Calculated properties

## O-vacancy defect with NH added, near the a-HfO₂/a-In₂O₃ heterointerface, 0.0 Å into the amorphous HfO2 from interface 1
HISS results
remark: one site in one model; a metastable level in HSE06; the glass itself may hold the carrier; the passivant doesn't stay bonded at the defect; its depth differs with its charge; the same calculation in HSE06 missed its lab check
+2/+1 trap level above the valence band edge of amorphous In₂O₃: 2.47 eV